Simulation summary

an N dangling bond (backed by two Si and one Al) near the interface of Si3N4 on the polar faces of Al0.25Ga0.75N (1.2 Å into the amorphous Si3N4 from interface 1, the metal face, (0001), of Al0.25Ga0.75N against Si3N4, total charge 0, reaction: N-H + H′2 → N-H′ + HH′) was studied in RPBE (remark: one path at one site in one model; an end point may not be fully relaxed; more than one step, with one saddle converged; not checked against measurements), where its E$_{TS}$ − [E(neutral passivated site) + E(H$_{2}$, gas)] equals 2.79 eV.
an N dangling bond (backed by three Ga) near the interface of Si3N4 on the polar faces of GaN (0.9 Å into the GaN from interface 2, the N face, (000-1), of GaN against Si3N4, total charge 0, reaction: N-H + H′2 → N-H′ + HH′) was studied in hybrid DFT (HSE06) (remark: one path at one site in one model; more than one step, with one saddle converged; not checked against measurements), where its E$_{TS}$ − [E(neutral passivated site) + E(H$_{2}$, gas)] equals 2.35 eV.